Relaxed structures from a DFT study of In at the coincidence interface of Cu(111) with Ti(0001)

They can include metastable forms and reference structures, such as a clean host or a free molecule. Learned potentials proposed many of the starting structures, and made any amorphous part.

A slab (Cu84InTi36, net moment 8.1 μB), relaxed in r2SCAN with the first 21 atoms held:
121
Lattice="7.5846 4.379 0 -7.5846 4.379 0 0 0 34.55" pbc="T T F"
Ti -0.796 1.485 13.37
Ti -3.325 2.944 13.371
Ti 1.732 2.944 13.371
Ti -5.853 4.404 13.387
Ti -0.796 4.404 13.387
Ti 4.26 4.404 13.387
Ti -3.324 5.863 13.37
Ti 1.732 5.863 13.37
Ti -0.796 7.323 13.371
Cu -2.06 2.221 15.617
Cu 0.474 2.211 15.617
Cu 2.997 2.221 15.617
Cu -3.33 4.401 15.617
Cu 1.726 4.401 15.617
Cu 6.783 4.401 15.617
Cu -2.054 6.59 15.617
Cu 0.468 6.6 15.617
Cu 3.002 6.59 15.617
Cu -5.853 4.404 15.825
Cu -0.796 4.404 15.825
Cu 4.26 4.404 15.825
In -5 5.867 4.358
Ti 0.104 2.913 6.401
Ti -5.016 2.996 6.399
Ti 2.564 4.338 6.401
Ti -7.486 4.422 6.4
Ti -2.533 4.436 6.404
Ti -2.531 7.278 6.4
Ti -2.48 1.482 6.609
Ti 0.048 5.862 6.569
Ti -5.008 5.861 6.923
Ti -0.689 1.481 8.693
Ti -3.38 3.034 8.693
Ti -0.843 4.32 8.668
Ti 4.207 4.307 8.689
Ti 1.825 5.86 8.672
Ti -0.844 7.4 8.672
Ti 1.656 3.071 8.804
Ti -5.928 4.269 8.796
Ti -3.174 5.861 8.806
Ti -2.49 1.467 11.119
Ti -5.019 5.844 11.113
Ti 0.038 5.847 11.105
Ti -5.014 2.951 11.155
Ti 0.03 2.959 11.155
Ti 5.103 2.968 11.155
Ti -7.526 4.4 11.156
Ti -2.456 4.392 11.156
Ti 2.599 4.411 11.155
Cu -0.792 1.487 17.744
Cu -3.32 5.866 17.744
Cu 1.736 5.866 17.744
Cu 1.736 1.506 17.785
Cu -4.569 3.666 17.784
Cu -2.073 3.667 17.786
Cu 0.487 3.666 17.785
Cu 2.983 3.667 17.786
Cu 5.544 3.666 17.784
Cu -0.792 5.885 17.785
Cu 4.264 5.885 17.784
Cu 0.455 8.046 17.786
Cu 0.47 0.758 19.836
Cu -0.792 2.943 19.836
Cu 4.264 2.943 19.836
Cu -4.583 5.137 19.836
Cu -2.058 5.137 19.836
Cu 0.474 5.137 19.836
Cu 2.998 5.137 19.836
Cu 5.53 5.137 19.836
Cu 1.736 7.322 19.836
Cu -3.321 2.947 19.853
Cu 1.735 2.947 19.854
Cu -0.793 7.326 19.853
Cu -2.056 2.215 21.907
Cu 0.47 2.215 21.907
Cu 3 2.215 21.907
Cu -5.849 4.405 21.902
Cu -3.321 4.407 21.907
Cu -0.793 4.405 21.902
Cu 1.735 4.407 21.907
Cu 4.263 4.405 21.902
Cu 6.791 4.407 21.907
Cu -2.058 6.594 21.907
Cu 0.472 6.594 21.907
Cu 2.998 6.594 21.907
Cu -0.79 1.488 23.973
Cu 1.738 1.488 23.971
Cu -4.583 3.678 23.971
Cu -2.054 3.677 23.971
Cu 0.474 3.678 23.971
Cu 3.002 3.677 23.971
Cu 5.53 3.678 23.971
Cu -3.318 5.867 23.973
Cu -0.79 5.867 23.971
Cu 1.738 5.867 23.973
Cu 4.266 5.867 23.971
Cu 0.474 8.056 23.971
Cu 0.477 0.76 26.03
Cu -3.316 2.949 26.03
Cu -0.787 2.949 26.03
Cu 1.741 2.949 26.03
Cu 4.269 2.949 26.03
Cu -4.58 5.139 26.031
Cu -2.051 5.139 26.03
Cu 0.477 5.139 26.03
Cu 3.005 5.139 26.03
Cu 5.533 5.139 26.031
Cu -0.787 7.328 26.03
Cu 1.741 7.328 26.03
Cu -2.052 2.219 28.072
Cu 0.477 2.219 28.073
Cu 3.005 2.219 28.072
Cu -5.844 4.409 28.072
Cu -3.316 4.409 28.072
Cu -0.787 4.409 28.072
Cu 1.741 4.409 28.072
Cu 4.269 4.409 28.072
Cu 6.797 4.409 28.073
Cu -2.052 6.598 28.073
Cu 0.477 6.598 28.072
Cu 3.005 6.598 28.073

A slab (Cu84InTi36, net moment 8.1 μB), relaxed in r2SCAN with the first 21 atoms held:
121
Lattice="7.5846 4.379 0 -7.5846 4.379 0 0 0 34.55" pbc="T T F"
Ti -0.796 1.485 13.37
Ti -3.325 2.944 13.371
Ti 1.732 2.944 13.371
Ti -5.853 4.404 13.387
Ti -0.796 4.404 13.387
Ti 4.26 4.404 13.387
Ti -3.324 5.863 13.37
Ti 1.732 5.863 13.37
Ti -0.796 7.323 13.371
Cu -2.06 2.221 15.617
Cu 0.474 2.211 15.617
Cu 2.997 2.221 15.617
Cu -3.33 4.401 15.617
Cu 1.726 4.401 15.617
Cu 6.783 4.401 15.617
Cu -2.054 6.59 15.617
Cu 0.468 6.6 15.617
Cu 3.002 6.59 15.617
Cu -5.853 4.404 15.825
Cu -0.796 4.404 15.825
Cu 4.26 4.404 15.825
In -7.546 4.396 4.359
Ti -2.42 1.459 6.4
Ti 0.043 2.878 6.402
Ti -5.053 2.973 6.399
Ti -5.053 5.826 6.399
Ti 0.044 5.922 6.402
Ti -2.42 7.34 6.4
Ti -2.483 4.4 6.569
Ti 2.576 4.4 6.61
Ti -7.538 4.4 6.925
Ti 1.68 2.846 8.693
Ti -3.369 2.859 8.672
Ti -0.7 4.4 8.668
Ti 4.372 4.4 8.69
Ti -3.369 5.942 8.673
Ti 1.68 5.955 8.694
Ti -0.87 1.612 8.805
Ti -5.698 4.4 8.796
Ti -0.87 7.188 8.805
Ti -7.518 4.401 11.112
Ti -2.464 4.401 11.105
Ti 2.593 4.401 11.119
Ti -2.502 1.468 11.155
Ti -5.013 2.952 11.155
Ti 0.043 2.968 11.155
Ti 5.083 2.957 11.155
Ti 0.042 5.837 11.156
Ti -5.014 5.852 11.156
Cu -0.792 1.486 17.744
Cu -3.32 5.865 17.744
Cu 1.736 5.865 17.744
Cu 1.736 1.505 17.785
Cu -4.569 3.666 17.784
Cu -2.073 3.666 17.786
Cu 0.488 3.666 17.784
Cu 2.983 3.666 17.786
Cu 5.544 3.666 17.785
Cu -0.793 5.884 17.785
Cu 4.264 5.884 17.785
Cu 0.455 8.045 17.786
Cu 0.47 0.758 19.836
Cu -0.792 2.943 19.836
Cu 4.264 2.943 19.835
Cu -4.583 5.137 19.836
Cu -2.058 5.137 19.836
Cu 0.474 5.137 19.836
Cu 2.998 5.137 19.836
Cu 5.53 5.137 19.836
Cu 1.736 7.322 19.835
Cu -3.321 2.946 19.853
Cu 1.736 2.946 19.853
Cu -0.793 7.325 19.853
Cu -2.056 2.215 21.907
Cu 0.47 2.215 21.907
Cu 3 2.215 21.907
Cu -5.849 4.405 21.902
Cu -3.321 4.407 21.907
Cu -0.793 4.405 21.902
Cu 1.735 4.407 21.907
Cu 4.263 4.405 21.902
Cu 6.791 4.407 21.907
Cu -2.058 6.594 21.907
Cu 0.472 6.594 21.907
Cu 2.998 6.594 21.906
Cu -0.79 1.488 23.973
Cu 1.738 1.487 23.971
Cu -4.583 3.677 23.971
Cu -2.054 3.677 23.971
Cu 0.474 3.677 23.971
Cu 3.002 3.677 23.971
Cu 5.53 3.677 23.971
Cu -3.318 5.866 23.973
Cu -0.79 5.866 23.971
Cu 1.738 5.866 23.973
Cu 4.266 5.866 23.971
Cu 0.474 8.056 23.971
Cu 0.477 0.759 26.03
Cu -3.315 2.949 26.03
Cu -0.787 2.949 26.03
Cu 1.741 2.949 26.03
Cu 4.269 2.949 26.03
Cu -4.579 5.138 26.03
Cu -2.051 5.138 26.03
Cu 0.477 5.138 26.03
Cu 3.005 5.138 26.03
Cu 5.533 5.138 26.03
Cu -0.787 7.328 26.03
Cu 1.741 7.328 26.03
Cu -2.052 2.219 28.072
Cu 0.477 2.219 28.072
Cu 3.005 2.219 28.072
Cu -5.844 4.408 28.072
Cu -3.316 4.408 28.072
Cu -0.787 4.408 28.072
Cu 1.741 4.408 28.072
Cu 4.269 4.408 28.072
Cu 6.797 4.408 28.072
Cu -2.052 6.598 28.072
Cu 0.477 6.598 28.072
Cu 3.005 6.598 28.072

A slab (Cu84InTi36, net moment 8.1 μB), relaxed in r2SCAN with the first 21 atoms held:
121
Lattice="7.5846 4.379 0 -7.5846 4.379 0 0 0 34.55" pbc="T T F"
Ti -0.796 1.485 13.37
Ti -3.325 2.944 13.371
Ti 1.732 2.944 13.371
Ti -5.853 4.404 13.387
Ti -0.796 4.404 13.387
Ti 4.26 4.404 13.387
Ti -3.324 5.863 13.37
Ti 1.732 5.863 13.37
Ti -0.796 7.323 13.371
Cu -2.06 2.221 15.617
Cu 0.474 2.211 15.617
Cu 2.997 2.221 15.617
Cu -3.33 4.401 15.617
Cu 1.726 4.401 15.617
Cu 6.783 4.401 15.617
Cu -2.054 6.59 15.617
Cu 0.468 6.6 15.617
Cu 3.002 6.59 15.617
Cu -5.853 4.404 15.825
Cu -0.796 4.404 15.825
Cu 4.26 4.404 15.825
In -5 2.939 4.358
Ti -2.532 1.528 6.402
Ti -7.489 4.384 6.398
Ti -2.536 4.37 6.402
Ti 2.562 4.469 6.401
Ti -5.016 5.809 6.398
Ti 0.103 5.893 6.402
Ti 0.046 2.943 6.568
Ti -2.482 7.323 6.609
Ti -5.01 2.944 6.924
Ti -0.845 1.405 8.673
Ti 1.824 2.947 8.672
Ti -0.844 4.487 8.667
Ti 4.205 4.499 8.689
Ti -3.381 5.771 8.693
Ti -0.688 7.326 8.693
Ti -3.175 2.946 8.805
Ti -5.931 4.538 8.796
Ti 1.656 5.734 8.805
Ti -5.019 2.961 11.112
Ti 0.039 2.958 11.104
Ti 5.095 2.959 11.118
Ti -2.485 1.459 11.155
Ti -7.528 4.403 11.156
Ti -2.457 4.41 11.155
Ti 2.598 4.392 11.155
Ti 0.027 5.846 11.156
Ti -5.017 5.854 11.156
Cu -0.792 1.487 17.744
Cu -3.32 5.865 17.744
Cu 1.737 5.865 17.744
Cu 1.736 1.506 17.785
Cu -4.568 3.666 17.784
Cu -2.073 3.667 17.786
Cu 0.488 3.666 17.785
Cu 2.983 3.667 17.786
Cu 5.544 3.666 17.784
Cu -0.792 5.885 17.785
Cu 4.264 5.885 17.785
Cu 0.456 8.046 17.786
Cu 0.47 0.758 19.836
Cu -0.792 2.943 19.836
Cu 4.265 2.943 19.836
Cu -4.582 5.137 19.836
Cu -2.058 5.137 19.836
Cu 0.474 5.137 19.836
Cu 2.998 5.137 19.836
Cu 5.531 5.137 19.836
Cu 1.737 7.322 19.836
Cu -3.32 2.947 19.854
Cu 1.736 2.947 19.854
Cu -0.792 7.326 19.853
Cu -2.055 2.216 21.907
Cu 0.47 2.216 21.907
Cu 3.001 2.216 21.907
Cu -5.849 4.406 21.902
Cu -3.321 4.407 21.907
Cu -0.793 4.406 21.902
Cu 1.735 4.407 21.907
Cu 4.264 4.406 21.902
Cu 6.792 4.407 21.907
Cu -2.058 6.595 21.907
Cu 0.473 6.594 21.907
Cu 2.999 6.595 21.907
Cu -0.789 1.488 23.973
Cu 1.739 1.488 23.971
Cu -4.582 3.678 23.971
Cu -2.054 3.678 23.971
Cu 0.474 3.678 23.971
Cu 3.003 3.678 23.971
Cu 5.53 3.678 23.971
Cu -3.318 5.867 23.973
Cu -0.79 5.867 23.971
Cu 1.739 5.867 23.973
Cu 4.267 5.867 23.971
Cu 0.475 8.056 23.971
Cu 0.477 0.76 26.031
Cu -3.315 2.949 26.03
Cu -0.787 2.949 26.031
Cu 1.741 2.949 26.03
Cu 4.27 2.95 26.031
Cu -4.579 5.139 26.031
Cu -2.051 5.139 26.031
Cu 0.477 5.139 26.03
Cu 3.006 5.139 26.031
Cu 5.534 5.139 26.031
Cu -0.787 7.328 26.03
Cu 1.741 7.329 26.031
Cu -2.051 2.219 28.072
Cu 0.477 2.219 28.073
Cu 3.005 2.22 28.072
Cu -5.843 4.409 28.072
Cu -3.315 4.409 28.073
Cu -0.787 4.409 28.072
Cu 1.741 4.409 28.073
Cu 4.269 4.409 28.072
Cu 6.798 4.409 28.073
Cu -2.051 6.598 28.073
Cu 0.477 6.598 28.072
Cu 3.005 6.598 28.073
